DFT results

- Zn15PdTe15(010) slab (Pmn21): PET-MAD, on structures that it relaxed and DFT didn't (remark: on (010), next to Pd) dissociative adsorption barrier of gas-phase H2S (MLIP, on MLIP-relaxed structures) 0.13 eV, energy barrier for H2S(ads) dissociation from a machine learning force field (MLFF), with structures optimised by the same model 0.88 eV, energy of the H2S dissociation transition state, optimised and evaluated with a machine-learned interatomic potential 0.13 eV